{"compound": "a-InGaZnO4", "system": "O atom (bonded to 2 Ga and 1 Zn; to 1 In, 2 Ga and 1 Zn without the defect; 2.80 Å from the defect) at an O vacancy (charge 0; the missing O was bonded to 1 In, 1 Ga and 1 Zn; nearest metals In at 1.6 Å, Ga at 1.6 Å, Zn at 2.7 Å, Zn at 3.1 Å and Ga at 3.4 Å)", "method": "r2SCAN", "remark": "not checked against measurements; a learned potential made the glass; with the core hole its sign may differ", "initial-state O 1s binding-energy shift (relative to its element's mean in the defect-free film) [eV]": -0.57, "initial-state O 1s binding-energy shift (relative to the same atom without the defect) [eV]": -0.45}